Simulation summary

* LaAgTe2 (space group P212121): MACE-MPA-0+D3(BJ) (machine-learned potential) enthalpy of formation -0.97 eV atom⁻¹
* ScIn₃Se₆ (space group R3m): rVV10 enthalpy of formation -0.74 eV atom⁻¹
* RbTe (space group Pbam): WC (remark: doubtful: it includes the strain energy of another functional's geometry) enthalpy of formation -0.80 eV atom⁻¹
* Mg₃Pb₄S₇ (space group R3̄m): PET-MAD-S 1.6 (machine-learned potential) enthalpy of formation -1.07 eV atom⁻¹